compound & system & method & remark & result \\
\hline
α-cristobalite SiO2(101) slab terminated with F at an areal density of 4.9 nm⁻² & etch step (*O)SiF3 + COF2(g) → *OCOF + SiF4(g) (COF2 breaking the last Si-O back bond; once the site has reacted with 2 HF), 1.63 nm² supercell & HSE06-D3(BJ)//r2SCAN+rVV10 with a CCSD(T) cluster correction & r2SCAN+rVV10 missed its lab check on barriers & activation energy from the adsorbed state 2.33 eV; transition-state energy relative to the separated reactants 1.96 eV; reverse barrier height measured from the adsorbed product state 2.26 eV \\
H-covered Si(111) & reaction SiHCl(g) + H* → SiH2Cl* (insertion in a surface bond) at a surface Si atom, 1.15 nm² cell & RPBE//r2SCAN+rVV10 & not checked against measurements & activation energy from the adsorbed state 0.01 eV; transition-state energy relative to the separated reactants -0.11 eV; Ea,rev 1.70 eV \\
β-Si3N4(0001) with 6.0 NH2 and 6.0 NH per nm² & etch step (*N)2(*NH)SiF + HF(g) → (*N)2SiF2···*NH2 (HF adding across the Si-N back bond (to *NH); biaxially strained by +4%), 1.62 nm² cell & HSE06-D3(BJ)//r2SCAN+rVV10 & r2SCAN+rVV10 missed its lab check on barriers; a higher saddle may lie on the way & activation energy from the adsorbed state 1.28 eV; transition-state energy relative to the separated reactants 0.61 eV; Ea,rev 0.42 eV \\
otherwise clean Si(001)-2×1 with rebonded SB steps & reaction H* + H* → H2(g) (recombinative desorption) at the two atoms of the upper terrace's last dimer (Si-H and Ge-H), 4.73 nm² cell & r2SCAN+rVV10 & this method missed its lab check on barriers; the steps were kept buckled, though a level form with spins is lower in some methods & activation energy 2.17 eV \\